We ran a learned potential, harmonic, on a structure that the potential relaxed and DFT didn't on Sr$_7$Mg$_5$Cd$_{12}$As$_{16}$ in C2/m (element: Mg) and found that its lowest optical phonon at Γ (negative if imaginary) by a learned potential is -17 cm⁻¹, its highest phonon at Γ without the LO shift by a learned potential is 279 cm⁻¹, its lowest phonon among the waves that double the cell (negative if imaginary) by a learned potential is -15 cm⁻¹, its most imaginary phonon (negative, or 0 if there is none) by a learned potential is -17 cm⁻¹ and its top of the phonon spectrum by a learned potential is 285 cm⁻¹.